a free-standing (001) film of 6 cation layers cut from polar orthorhombic (Pca21) Hf0.5Zr0.5O2 (polar axis c, Hf and Zr in alternate planes, 1×2 cell, with 2 × (OH⁻ added on the positive face and H⁺ added on the negative face), doped with 2 In for Hf and 1 O vacancy per 53 Å² cell, dopants in the outermost cation layer at the polarization's negative face) was studied in PBEsol on r2SCAN+rVV10 geometries (remark: not checked against measurements; includes a lasting rearrangement of the host), where its In incorporation energy per In (bixbyite In$_2$O$_3$ in, monoclinic HfO$_2$ out) equals -0.228 eV per In. Within r2SCAN on r2SCAN+rVV10 geometries, an isolated ZnO(0001) slab of 7 cation planes built from the P6_3mc wurtzite phase (2×2 cell, with 2 × (OH⁻ added on the positive face and H⁺ added on the negative face), doped with 1 In for Zn and 1 N for O per 36 Å² cell, dopants in the outermost cation layer at the polarization's positive face) (remark: not checked against measurements) is found to have a solution energy (taking up bixbyite In2O3 and NH3 and giving off wurtzite ZnO and H2O) of 1.251 eV per In.